DFT results

| formula | space group | system | theory | remark | substitution energy E_sub [eV] |
|---|---|---|---|---|---|
| Zr4O | R-3, No. 148 | C_O defect (site 1 of 2), 1 in 6 | vdW-DF2 | - | 4.2 |
| Mo2Ti2SeTe7 | P3m1, No. 156 | Bi_Te defect (site 2 of 7), 1 in 21 | PET-OMat-S (machine-learned potential) | doubtful: it includes the strain energy of another functional's geometry | 1.2 |
| Mo3Nb2Hf | P4/mmm, No. 123 | Zr_Nb defect, 1 in 8 | HSE06 | doubtful: it includes the strain energy of another functional's geometry | 0.7 |
| SnZn2O4 | Cmmm, No. 65 | S_O defect (3-fold site), 1 in 16 | HSE06 | doubtful: it includes the strain energy of another functional's geometry | 3.0 |